| crystal | space group | case | theory | result |
|---|---|---|---|---|
| NbMnF6 | Fm-3m | V_{Mn} (q = 0), manganese-rich environment | r²SCAN+U | variation of the total magnetic moment 5 μB |
| V0.375Ga0.625N | P63mc | random alloy | r2SCAN meta-GGA | average volume per atom 11.6 A^3/atom |
| GaN | - | Pt diffusing interstitially, q = 0 | r2SCAN meta-GGA | migration barrier within the (0 0 1) plane 1.17 eV; upper bound for the barrier height of long-range 3-D migration 1.89 eV |
| Mn2Y2Si2C | C2/m | (2 0 -1) face, a half-occupied layer of C termination above Y | r2SCAN meta-GGA | surface energy per unit area 1.98 J m-2 |
| GaCuSr2O3S | P4/nmm | O_{S}, defect formation energy minimized over growth conditions | r²SCAN with HSE06 band edges | formation energy for EF in the middle of the band gap 1.10 eV |
| Y2ZrS5 | Pnma | (001) surface, ending in S over 3 S, from the bulk band edges | r2SCAN meta-GGA | ionization potential (IP) 6.29 eV |
| Al2Pt2PdZr3Mg | Amm2 | (1 3 1) face, PdAl termination above Zr | r2SCAN meta-GGA | E_vac − EF 4.25 eV |
| Pb4Ba5SbO15 | C2/m | - | r2SCAN meta-GGA | density of states at the Fermi level with spin-orbit coupling 0.05 per eV per atom |